First-principles data

PET-OMat-S (machine-learned potential) run on MgPt2ScY [I-4m2], biaxially strained by +1% in the (001) plane (remark: without LO-TO splitting) finished: highest Γ-point phonon frequency = 326 cm⁻¹
PET-OMat-S (machine-learned potential) run on HfCuNi [I4mm] (remark: without LO-TO splitting) finished: highest Γ-point phonon frequency = 208 cm⁻¹
DFT (LDA) run on Ti2N2O [I4/mmm] (remark: without LO-TO splitting) finished: highest Γ-point phonon frequency = 799 cm⁻¹
DFT (PBEsol) run on Au3V [I4/mmm] (remark: not the ground state; without LO-TO splitting) finished: highest Γ-point phonon frequency = 188 cm⁻¹
DFT (PBEsol) run on O8P2SrZr [C2/m], fixed SrZrAs2O8 cell (remark: without LO-TO splitting) finished: highest Γ-point phonon frequency = 1150 cm⁻¹
HISS run on C15 Laves phase TaV2, -2% [110] uniaxial strain (remark: without LO-TO splitting) finished: highest Γ-point phonon frequency = 307 cm⁻¹
DFT (PBEsol) run on Au2AgCoIn2 [C2] (remark: not the ground state; without LO-TO splitting) finished: highest Γ-point phonon frequency = 229 cm⁻¹
SevenNet-0 (machine-learned potential) run on Cu3Ti [Pm-3m] (remark: without LO-TO splitting) finished: highest Γ-point phonon frequency = 237 cm⁻¹